First-principles data

RPBE ΔSCF on r²SCAN+rVV10 geometries run on bare RuAl(110), surface Ru atom (bonded to 6 Al and 4 Ru, and to Cl of the adsorbate; level with the adsorbate-free surface's top heavy atom; one of 2 alike) beside reacted HfCl4 (split into Cl3Hf (on Al and Ru) and Cl (on Al and Ru)), coverage 1.00 per nm² (remark: its lab check passed, but had no case like this; other products may be lower) finished: core-level Ru 3d5/2 binding-energy shift (relative to the substrate's own line) = -0.04 eV